| Formula | Space group | Case | Method | Remark | Result |
|---|---|---|---|---|---|
| rhombohedral Al$_{2}$Ga$_{5}$As$_{3}$Sb$_{4}$ | R3m | - | LAK | doubtful: it includes the strain energy of another functional's geometry | E$_{form}$ -0.3 eV atom⁻¹ |
| rhombohedral Na$_{3}$SbF$_{6}$ | R3 | - | SevenNet-l3i5 (machine-learned potential) | - | bulk modulus B$_{0}$ 31 GPa |
| tetragonal SnHfPb$_{2}$O$_{6}$ | P4/mmm | - | TASK | - | median energy of optical excitations 7.842 eV |
| Mg4Sn3GeAs8 | P1 | - | r2SCAN meta-GGA | - | reciprocal of the direction-averaged inverse hole effective mass 0.248 m_e |
| monoclinic Sn$_{4}$AuAg$_{2}$ | C2/m | - | PET-OMat-S (machine-learned potential) | - | bulk modulus B$_{0}$ 56 GPa |
| orthorhombic Hg$_{2}$Mg$_{2}$CsAs$_{3}$ | Pmmm | - | r2SCAN meta-GGA | - | mass density 6.111 g cm⁻³; mean nearest-neighbor separation 2.836 Å; length of lattice vector a 4.463 Å; b 4.485 Å; c lattice constant 10.96 Å; mean distance between the mercury site and the 4 closest atoms 2.765 Å |
| hexagonal YGe | P6$_{3}$/mmc | starting prototype: NiAs | PET-OMAD-S (machine-learned potential) | - | mean atomic volume 25 Å^3/atom |
| tetragonal Pd$_{2}$Rh$_{4}$Sc$_{2}$B | I4/mmm | - | r2SCAN+SOC | - | DOS within ~0.2 eV of E$_{F}$ 0.842 states/eV per atom |
| cubic PdCs$_{2}$H$_{6}$ | Fm-3m | with the lattice vectors of Rb$_{2}$PdH$_{6}$ | SOGGA | - | Voigt–Reuss–Hill shear modulus 4.76 GPa; VRH Young's modulus 13.42 GPa; C$_{11}$ 30.69 GPa; C$_{12}$ 22.21 GPa; C$_{44}$ 5.14 GPa |
| GeBi2Sb2Te7 | P-3m1 | - | r2SCAN meta-GGA | - | reciprocal of the direction-averaged inverse hole effective mass 0.108 m_e |
| Ga4Sb3N | Pm-3m | - | DFT (PBEsol) | - | bulk modulus B$_{0}$ 73 GPa |
| CrMn2Pt | Fm-3m | - | DFT-LDA | doubtful | magnetization M 1.2 μB/atom |
| RbNaRuF6 | P312 | - | SevenNet-0 (machine-learned potential) | - | bulk modulus B$_{0}$ 22 GPa |
| rhombohedral WZrCSi | R3m | - | r2SCAN meta-GGA | - | E$_{form}$ -0.3 eV atom⁻¹ |
| monoclinic Ni$_{6}$Rh$_{3}$V$_{2}$Ta | C2/m | under biaxial strain of +3% in the (100) plane | r2SCAN+SOC | - | theoretical band gap 0.0 eV |
| Hf4MoIr3 | I4/mmm | - | vdW-DF-cx | - | DOS within ~0.2 eV of E$_{F}$ 0.387 states/eV per atom |
| cubic RuTlKF$_{6}$ | F-43m | - | SOGGA11 | doubtful: the average over energy may be far from the value at the Fermi level itself, and can even change the other way | DOS within ~0.2 eV of E$_{F}$ 0.894 states/eV per atom |
| NaMn3O6 | C2/m | - | CHGNet 0.3.0 (machine-learned potential) | without LO-TO splitting | highest optical phonon frequency at Γ 701 cm^-1 |
| tetragonal Co$_{4}$Y$_{2}$Si$_{3}$P | P4mm | spin-restricted | DFT (PBEsol) | - | DOS within ~0.2 eV of E$_{F}$ 0.671 states/eV per atom; relative energy (reference: run with ferromagnetic initial moments) 1.68 meV per Co atom |
| tetragonal Mg$_{2}$SnSr$_{2}$Se$_{5}$ | I4mm | - | r2SCAN-L | - | theoretical E$_{g}$ (direct) 0.889 eV |
| monoclinic CdAg$_{2}$SiS$_{3}$Te | Cm | under biaxial strain of +1.6% in the (001) plane | DFT (PBEsol) | - | mean atomic volume 24 Å^3/atom |
| trigonal Re$_{3}$ZrS$_{5}$Te$_{3}$ | P3m1 | - | r2SCAN+D3(BJ) | - | DOS within ~0.4 eV of E$_{F}$ 0.764 states/eV per atom |
| orthorhombic CdSnAs$_{2}$ (cadmium tin diarsenide) | Pmn2$_{1}$ | - | r2SCAN meta-GGA | - | mean atomic volume 29 Å^3/atom |
| Ru2CoNiAl4 | P4/mmm | P4/mmm order with 100% unlike pairs | vdW-DF2 | - | mean atomic volume 13 Å^3/atom |